DFT results

formula, system, method, "r(P-Si), bond formed, in the product geometry [Å]", "r(H-Si), bond formed, in the product geometry [Å]"
otherwise H-passivated Si(110) surface, "reaction PH2C(CH3)3(g) → PHC(CH3)3* + H* (dissociative adsorption) at two bonded surface atoms (bare Si and bare Si), 1.25 nm² cell", r2SCAN+rVV10, 2.28, 1.49